DFT results

We ran r2SCAN on Na2PdO2 in Immm and found that its formation energy is -1.2 eV/atom. When Ba3GaN3 in P63/m is calculated with HSE06, the formation energy is -0.5 eV/atom. When Bi2MgTiO6 in R3 is calculated with r2SCANh, the formation energy is -2.2 eV/atom. We ran r2SCAN+U on YAgCr2O8 in I-4m2 and found that its formation energy is -2.0 eV/atom.